Calculated properties

Interstitial Ar in 2H-MoTe2 [P63/mmc] was studied in DD-RSH-CAM (remark: this charge state isn't settled), where its distance from the Ar atom to its nearest neighbour, Te (charge 0) equals 2.96 Å.